First-principles data

Task: estimate the PET-MAD-S 1.6 (machine-learned potential) result for Na3Ag2F5 [Immm] (+2% uniaxial strain along [001]).
Answer: energy relative to the unstrained structure 0.743 meV/atom and longitudinal stress in uniaxial tension (+) or compression (−) 0.887 GPa

Task: estimate the PBE0@PBE result for AlBNP [#187] (+1% [11$\bar{2}$0] uniaxial strain).
Answer: calculated min. direct gap 1.348 eV

Q: What does PBEsol give for SnSrSb [#146]?
A: The mean density of states in a window of roughly ±0.4 eV centred on E$_F$ is 0.427 states/eV per atom.

Q: What does PBE give for GaInSc$_2$N$_4$ [#25] (ε$_{biax}$ = +1% in the (001) plane)?
A: The longest Ga–neighbour distance in the first coordination sphere is 2.300 angstrom and the out-of-plane strain normal to (001) is -0.519 %.